| compound | symmetry | case | functional | remark | result |
|---|---|---|---|---|---|
| GaAs (F-43m) at a substitutional Ge doping level of 8.1×10²⁰ cm⁻³ (As-site dopant fraction x = 3.7%) | - | periodic neutral impurities, r2SCAN lattice of the undoped host, spin-orbit coupling neglected | LAK on r²SCAN geometries | the same calculation in HSE06 missed its lab check | optical band gap widening of the undoped host with the same number of holes in the rigid-band model 0.454 eV; optical effective mass of the undoped host at the same hole concentration in the rigid-band approximation 0.431 m0; unscreened Drude plasma frequency of the pure host with equivalent rigid-band hole doping 1.61 eV |
| W-decorated Σ3(110) twist GB in bcc-Mo | - | substitutional at Mo site, 4.75 solute atoms/nm² | r²SCAN + Landauer transport | this method missed its lab check on pure metals' clean boundaries; the solute hardly binds there; the solute's site lies off the boundary plane; may not be converged | change in specific resistance relative to the clean grain boundary 0.015 fΩ m²; specific resistance (resistance × area) 0.775 fΩ m²; mean reflection coefficient for electrons 47.3 %; ballistic Landauer conductance per unit area 0.6100 ×10¹⁵ S/m² |
| alpha-quartz silicon(IV) oxide | P3_221, no. 154 | nitrogen at the oxygen position next to nitrogen at the oxygen position, spin-1/2 center with charge +1 and roughly C1 symmetry | HSE06 | - | total spin population on the N atoms 0.91 electrons; total spin population on the O atoms 0.07 electrons; total spin population on the Si atoms 0.02 electrons |
| Si(100)-(2×1), with one Cl on each dimer atom | - | etch step (*Si)2(*SiCl)SiCl + HCl(g) → (*Si)2SiCl2 + *SiHCl (HCl breaking the Si-Si dimer bond; biaxially strained by +2%), 1.23 nm² cell | r²SCAN+rVV10 | this method missed its lab check on barriers; a lower path may exist | activation energy from the adsorbed state 1.58 eV; ΔE‡ measured from the separated reactants 1.43 eV; reverse barrier 1.76 eV; overall forward barrier (maximum energy rise between any two states in reaction order) 1.58 eV |
| β-trisilicon tetranitride | - | nitrogen-on-silicon antisite defect, charge -1, C1 symmetry, atom: the defect's N, with 2 N as neighbours | r2SCAN | the defect has a further local mode, which wasn't calculated | bond angle N-N-N 119 degrees |
| amorphous InZnO_x (In/Zn = 1/2) | - | O atom (bonded to 1 In and 3 Zn; 3.41 Å from the defect) at interstitial H (charge -1; as a hydroxyl; nearest metals Zn at 2.5 Å, Zn at 2.5 Å, Zn at 2.7 Å, In at 2.9 Å and Zn at 3.1 Å) | HSE06 on r²SCAN geometries | such values missed their lab check; a learned potential made the glass; it may ionize in a larger cell; metals trap two of the electrons, and in HSE06 such forms are almost never as stable as charge +1; includes a lasting rearrangement of the glass | ¹⁷O quadrupolar coupling constant C_Q 1.95 MHz |
| (22-47) TB in WC-type TaN | - | - | RPBE | not checked against measurements; a lower structure may exist | work of separation per unit area 3.23 J m-2 |
| the reaction Ni(iPr-amd)2* + H* → Ni(iPr-amd)* + HiPr-amd* on Ni/Si-terminated NiSi(111) precovered with 2.6 H per nm² | - | 1.54 nm² cell, HiPr-amd: N,N'-diisopropylacetamidine, iPr-amd: N,N'-diisopropylacetamidinate | rev-vdW-DF2 | a lower path may have been missed | Ni-N bond length in the transition state (breaking bond) 2.29 Å; d(N–H) at the transition state for the incipient bond 1.79 Å; magnitude of the imaginary frequency at the transition state in the rigid-slab approximation 77 cm-1; transition-state net Bader charge of the adsorbate -1.42 e |
| single Mo adatom on Ru(0001) with Ag in a quarter of its top layer | - | - | PBEsol | the added element's arrangement is assumed | shortest adatom–Ru bond length at the global-minimum site 2.33 Å; perpendicular height over the clean surface's highest atom, in the most favorable site 1.27 Å; q_Bader at the most stable adsorption site 0.48 e; adatom local spin magnetic moment, magnitude, by Hirshfeld analysis at the energetically most favorable site 0.00 μB |
| amorphous InGaZnO4 cooled from the melt at 3 K/ps | - | O atom (bonded to 3 In and 1 Zn; 2.84 Å from the defect) at interstitial H (charge -1; as a hydroxyl; nearest metals Zn at 2.3 Å, Zn at 2.6 Å, Zn at 2.6 Å, In at 2.7 Å and Zn at 2.9 Å) | r2SCAN | such values missed their lab check; a learned potential made the glass; metals trap two of the electrons, and in HSE06 such forms are almost never as stable as charge +1; includes a lasting rearrangement of the glass | ¹⁷O quadrupolar coupling constant C_Q 1.65 MHz; asymmetry parameter of the nuclear quadrupole interaction 0.52 |
| Mo_Ta substitutional defect in amorphous TaB2 | - | averaged over sites | RPBE on r²SCAN geometries | not checked against measurements; a learned potential made the glass | substitution energy relative to bulk Mo and bulk Ta 0.66 eV |
| monoclinic (P21/c) ZrO2 with In on 12.5% of the cation sites and Ta on 12.5% of the cation sites | - | stress-free, one quasi-random Zr24In4Ta4O64 cell | HSE06 on r²SCAN+rVV10 geometries | not checked against measurements | energy difference from the polar Pca2_1 phase, E − E(Pca2_1) -49.6 meV per formula unit |
| freestanding (110)-oriented tetragonal HfO2 (P42/nmc) thin film with a thickness of 6 cation layers | - | indices referred to a 3.6 × 3.6 × 5.2 Å cell, 1 × (2 N substituting for 3 O) per 26 Å² surface cell on each side | one-shot HSE06 on r²SCAN+rVV10 orbitals and geometries | not checked against measurements; it may have no barrier to the lower form; only metastable; the k-mesh can miss a band edge | electron affinity measured from the bulk EC to the mean of the two surface vacuum levels 2.87 eV |
| dissociation of rearranged Nb(O)H3⁺ into NbH3⁺ and O in the gas phase | - | - | ωB97M-V//ωB97X-D3(BJ) | not checked against measurements; unsure, as CCSD(T) disagrees | fragmentation energy at 0 K 7.46 eV |
| H-covered Ge(001)-2×1, strained by +1.5% in its plane | - | reaction H* + H* → H2(g) (recombinative desorption) at neighbouring atoms of two dimers in one row (Ge-H and Ge-H), 2.64 nm² cell | HSE06-D3(BJ)//r²SCAN+rVV10 | r2SCAN+rVV10 missed its lab check on barriers | ΔE‡ 1.76 eV; ΔE‡_rev (adsorbed products) 0.15 eV |
| ZrO2 (Pca2₁) doped with Ti at 6.25% of the cation sublattice | - | film orientation (001), +2% biaxial strain, Zr30Ti2O64 simulation cell, one quasi-random structure | LDA | not checked against measurements | cell parameter a 5.305 Å; unit-cell dimension along the b axis 5.095 Å; unit-cell parameter c 4.958 Å |
| SiH3N(CH3)2* → N(CH3)2* + SiH3* on Si-terminated Mo5Si3(110) | - | - | r²SCAN+rVV10//rev-vdW-DF2 | not checked against measurements | surface reaction energy ΔE, each adsorbate in its own cell -0.83 eV |
| elementary step TiCl4* + AlCl3* → AlCl4* + TiCl3* on Al-terminated Al3Ti(110) | - | - | optB88-vdW//rev-vdW-DF2 | this method puts whole depositions too far uphill | surface reaction energy ΔE, each adsorbate in its own cell 0.75 eV |
| Cu diffusion along the Σ7(321)[-111] STGB in fcc Au | - | - | PBEsol | the same calculation in r2SCAN missed its lab check | segregation energy relative to the most stable site in bulk Au (negative = favourable) -0.14 eV |
| reaction [SbCl(OH)3]⁻ + Cl⁻ + H⁺ ⇌ [SbCl2(OH)2]⁻ + H2O in aqueous solution | - | - | ωB97M-V/SMD//B3LYP-D4 with 12 explicit outer waters plus a DLPNO-CCSD(T) correction found without them | not checked against measurements, and ωB97M-V/SMD's mean absolute error on binding constants is 1.8 log units | decadic logarithm of Keq at 25 °C 3.5 |
| polar orthorhombic (Pca21) ZrO2 with Mg on 3.12% of the cation sites and compensating vacancies on 1.56% of the O sites | - | clamped to the polar phase's (001) plane at +2% biaxial strain, in its own lowest orientation, one quasi-random Zr31MgO63 cell | r²SCAN+rVV10 | not checked against measurements | pseudocubic short-axis length 5.002 Å; second-longest pseudocubic lattice parameter 5.160 Å; longest pseudocubic lattice parameter 5.367 Å |
| gallium(III) antimonide | - | fluorine at the antimony position, zero net charge, vacancy-interstitial-type complex with fluorine off-center, concentration 1x10^20 cm^-3 | r²SCAN + T-matrix and Boltzmann transport | this method missed its lab check | LTC at 300 K with the defect modelled solely by its mass difference ΔM 27.1 W/m·K; phonon thermal conductivity at 300 K with defect-induced force-constant changes but no mass difference 11.2 W/m·K |
| clean RuAl(110) surface | - | O atom (bonded to N) of intact adsorbed NO, surface coverage 1.00 nm⁻² | PBEsol ΔSCF on r²SCAN+rVV10 geometries | not checked against measurements; at best metastable, as a reacted form is lower | O 1s BE shift from O with 2 bonded H neighbors in H2O vapor (WF of the adsorbate-free surface added) -2.75 eV |
| amorphous GaZnO_x (Ga/Zn = 1/1) | - | Zn atom (neighbours O at 1.93, 2.03 and 2.09 Å; nearest metal Zn at 2.76 Å; 1.88 Å from the defect) with the most spin in its sphere at an O vacancy (charge +1; the missing O was bonded to 4 Zn; nearest metals Zn at 1.9 Å, Zn at 1.9 Å, Zn at 2.1 Å, Zn at 2.8 Å and Ga at 3.3 Å) | HSE06 on r²SCAN geometries | a learned potential made the glass; this form is never the stable one in HSE06 | l = 0 component of the spin population in the atom's PAW augmentation sphere 0.076 electrons; p contribution to the atom's net spin in its projector augmented-wave (PAW) sphere 0.051 electrons; d-projected spin population within the atomic PAW sphere 0.008 electrons |